DFT results

rhombohedral SnZnSe2 in No. 160, Br at the Se position (next to 3 Sn), 1 of 14 replaced
functional: MACE-MPA-0 (machine-learned potential)
remark: doubtful: it includes the strain energy of another functional's geometry
substitutional energy: 0.06 eV

trigonal ordered Si0.125Ge0.875 in No. 156, Sb at the Ge position (site 5 of 7), 1 of 28 replaced
functional: PBE
remark: doubtful: it includes the strain energy of another functional's geometry
substitutional energy: 0.56 eV

hexagonal TiAs in No. 194, Ta at the Ti position, 1 of 16 replaced
functional: PBE
substitutional energy: 1.20 eV

AlB2-type NbB2 in P6/mmm, Ti substituting for Nb, under +1.2% of biaxial strain in the (0001) plane, 1 in 8
functional: PBEsol
substitutional energy: -1.09 eV

Mg2CdZnS4 in R3m, P substituting for S (next to 3 Mg and 1 Zn), 1 in 16
functional: PBEsol
remark: doubtful
substitutional energy: 3.25 eV

Hf2SSeTe2 in P3m1, N substituting for S, 1 in 4
functional: optB88-vdW
remark: doubtful: it includes the strain energy of another functional's geometry
substitutional energy: 0.67 eV

trigonal Ga3PAsSb in No. 156, Te at the Sb position, 1 of 4 replaced
functional: PET-OMat-S (machine-learned potential)
substitutional energy: -0.21 eV

C54 TiSi2, W at the Ti position, 1 of 12 replaced
functional: MACE-MPA-0 (machine-learned potential)
substitutional energy: 0.48 eV

tetragonal InAl2N2As in No. 119, Zn at the In position, 1 of 5 replaced
functional: PBE
remark: doubtful: it includes the strain energy of another functional's geometry
substitutional energy: -0.67 eV

trigonal HfZr2CN2 in No. 156, vanadium at the Hf position, 1 of 4 replaced
functional: PET-OMAD-S (machine-learned potential)
substitutional energy: 1.99 eV

tetragonal ThSbTe in No. 129, Ba at the Th position, 1 of 8 replaced
functional: r2SCAN
substitutional energy: -0.93 eV

Mg3ZnO4 in Pm-3m, In substituting for Zn, 1 in 4
functional: PET-OMat-S (machine-learned potential)
substitutional energy: 2.23 eV

Ga5As4Sb in Cm, P substituting for As (site 3 of 4), 1 in 12
functional: MACE-MPA-0 (machine-learned potential)
substitutional energy: -0.15 eV

Li3Ag in P63/mmc, Mg substituting for Li, 1 in 18
functional: PET-OMAD-S (machine-learned potential)
substitutional energy: -0.08 eV

trigonal HfSnS4 in No. 164, Fe at the Hf position, 1 of 4 replaced
functional: r²SCAN+rVV10
substitutional energy: 5.65 eV

Sc2InAl3N6 in P31m, Ge substituting for N (next to 3 Al and 1 In), 1 in 18
functional: TPSS
remark: doubtful: it includes the strain energy of another functional's geometry
substitutional energy: 4.45 eV

1T-TaS2 in No. 164, P at the S position, 1 of 18 replaced
functional: PET-MAD-S 1.6 (machine-learned potential)
remark: doubtful: it includes the strain energy of another functional's geometry
substitutional energy: 1.49 eV

cubic Be4ReGa in No. 216, Zn at the Ga position, 1 of 4 replaced
functional: PBEsol
substitutional energy: 0.34 eV

tetragonal Al2Ir in No. 123, Ag at the Ir position, 1 of 8 replaced
functional: SevenNet-l3i5 (machine-learned potential)
substitutional energy: 2.39 eV

rhombohedral ZnSiN2 in No. 160, Ga at the Si position, at a (0001) biaxial strain of -1.6% (ordered structure's axes), site fraction 1/7
functional: PET-MAD-S 1.6 (machine-learned potential)
substitutional energy: 1.30 eV

cubic V6GaSi in No. 200, As at the Si position, 1 of 4 replaced
functional: PET-OMat-S (machine-learned potential)
substitutional energy: 0.09 eV

tetragonal ordered Hf0.5Ti0.5C in No. 123, W at the Ti position, 1 of 8 replaced
functional: AM05
remark: doubtful: it includes the strain energy of another functional's geometry
substitutional energy: 1.11 eV

ThWB4 in Cmmm, Mn substituting for W, 1 in 4
functional: MACE-MPA-0 (machine-learned potential)
substitutional energy: -0.33 eV

trigonal InGa5P6 in No. 156, Al at the Ga position (site 3 of 5), 1 of 15 replaced
functional: PET-OMat-S (machine-learned potential)
substitutional energy: -0.43 eV

orthorhombic MoN in No. 38, Nb at the Mo position, biaxial ε∥ = -3% on (10-10), doping level 1/16
functional: r2SCAN
substitutional energy: -1.73 eV

CsCl-type RuAl, Ge at the Al position, 1 of 16 replaced
functional: rev-vdW-DF2
remark: doubtful: it includes the strain energy of another functional's geometry
substitutional energy: 0.48 eV

rocksalt SrS, Se at the S position, 1 of 27 replaced
functional: r²SCAN+D3(BJ)
remark: doubtful: it includes the strain energy of another functional's geometry
substitutional energy: 0.39 eV

rhombohedral AgCu3O2 in No. 166, Hg at the Ag position, 1 of 4 replaced
functional: MACE-MPA-0+D3(BJ) (machine-learned potential)
substitutional energy: 0.02 eV

trigonal ordered Sn0.2Si0.8C in No. 156, P at the C position (site 3 of 5), 1 of 20 replaced
functional: PBE
remark: doubtful: it includes the strain energy of another functional's geometry
substitutional energy: 1.58 eV

HgTe in P3221, In substituting for Hg, 1 in 12
functional: PBE
substitutional energy: 0.10 eV

hexagonal ScVSe2Te2 in No. 187, P at the Se position, 1 of 8 replaced
functional: LDA
remark: doubtful: it includes the strain energy of another functional's geometry
substitutional energy: 0.78 eV

In4Al2As5Sb in P1, Sn substituting for Al (site 1 of 2), 1 in 4
functional: r2SCAN
remark: doubtful
substitutional energy: 1.30 eV